Simulation summary

Calculations on B4As3P (P6_3mc) with PBEsol yield an average electron effective mass of 0.31 mₑ.
Calculations on Cs6K4CuAgSb4 (P2/m) with PBEsol yield an average electron effective mass of 0.19 mₑ.